Calculated properties

full matrix elements in PBEsol, on HSE06's bands gives AgBaFSe [P4/nmm] a μe from full e–ph matrix elements of 64 cm² V⁻¹ s⁻¹. Boltzmann equation in r2SCAN+rVV10 gives CaBi2O4 [C2/m] a ratio of maximum to minimum directional lattice thermal conductivity at 300 K from the Boltzmann transport equation with the r2SCAN functional of 2.33, a lowest principal lattice thermal conductivity at 300 K from the phonon Boltzmann equation with r2SCAN force constants of 2.72 W m⁻¹ K⁻¹, a mean relative phonon linewidth at 300 K (dispersion-corrected r2SCAN) of 3.3 % and a r2SCAN BTE lattice thermal conductivity at 300 K, averaged over x, y and z of 4.10 W m⁻¹ K⁻¹. optB86b-vdW predicts that SnTe2 [R-3m] has a ΔHf of -0.10 eV per atom. hybrid DFT (HSE06) predicts that NiAsO4 [I41md] (remark: without scattering by spins) has a κph(300 K) along a from HSE06 Boltzmann transport calculations of 6.67 W m⁻¹ K⁻¹, a lattice thermal conductivity κb at 300 K from HSE06 BTE calculations of 6.67 W m⁻¹ K⁻¹, a HSE06 lattice thermal conductivity κ_lat in the c direction at 300 K from the phonon Boltzmann equation of 19.42 W m⁻¹ K⁻¹, a directionally averaged lattice thermal conductivity κL of the isotopically pure crystal at 300 K from the HSE06 phonon BTE of 11.04 W m⁻¹ K⁻¹ and a HSE06 BTE lattice thermal conductivity κL in the best-conducting direction at 300 K of 19.42 W m⁻¹ K⁻¹. DFT (r2SCAN) predicts that CaHfS3 [Pnma] has a ΔHf of -2.04 eV per atom. Boltzmann equation in the hybrid HSE06 gives GaCrF6 [R-3] (temperature: 300) (remark: without scattering by spins) a directionally averaged HSE06 κL at 300 K of 8.82 W m⁻¹ K⁻¹, a phonon thermal conductivity κph in the direction where it is lowest, from the Boltzmann equation with HSE06 at 300 K of 7.62 W m⁻¹ K⁻¹ and a max-to-min anisotropy ratio of the phonon thermal conductivity at 300 K from HSE06 BTE calculations of 1.47. DFT (r2SCAN) gives Rh6In2Si [Fm-3m] a ΔHf of -0.31 eV per atom. DFT (r2SCAN) predicts that BCo6Pa2 [Fm-3m] has a V/N of 12.5 Å³/atom. r2SCAN+rVV10 predicts that Ti3SnO8 [Immm] has a net magnetic moment μ of 0.00 Bohr magnetons per atom. Slack's formula on r2SCAN's elastic constants gives KLuTe3Zn [Cmcm] a lattice thermal conductivity at 300 K from the Slack model of 0.4 W m⁻¹ K⁻¹. r2SCAN+rVV10 predicts that B3Ca5N6 [Im-3m] has a ΔHf of -1.31 eV per atom. DFT (r2SCAN) gives O5Y2Zr [C2/c] an electronic dielectric constant of 4.17, a wavenumber of the lowest optical phonon at the Γ point of 54 cm⁻¹ and a highest zone-centre vibrational frequency including the LO shift of 736 cm⁻¹.